| crystal | case | functional | remark | result |
|---|---|---|---|---|
| freestanding (110)-oriented monoclinic Hf₀.₅Zr₀.₅O₂ (P21/c) thin film with a thickness of 8 cation layers | Hf planes alternating with Zr planes, HF coverage: 1 per 38 Å² cell on each face | r2SCAN+rVV10 | the same calculation in HSE06 missed its lab check; sensitive to the arrangement of H; the k-mesh can miss a band edge | ionization energy (IE) from the bulk VBM to the higher of the two faces' vacuum levels 7.74 eV; bulk-referenced IP of the surface with the lower vacuum energy 7.66 eV |
| unsupported 6-cation-layer HfO₂ (101) slab cleaved from the tetragonal P42/nmc phase | indexed to 3.6 Å × 3.6 Å × 5.2 Å, 2 H₂O adsorbed on either face, 2 Al for Hf with 1 O vacancy per 45 Å² of cell area, dopants mid-slab | r2SCAN+rVV10 | not checked against measurements; sensitive to the arrangement of H; the k-mesh can miss a band edge | IE at the face with the higher vacuum level in the undoped film 6.04 eV; IE on the side of the slab with the lower vacuum level before doping 6.94 eV; electron affinity at the face with the higher vacuum level before doping 2.23 eV; electron affinity at the face with the lower vacuum level before doping 3.12 eV; calculated energy band gap (counting any surface states) 3.81 eV |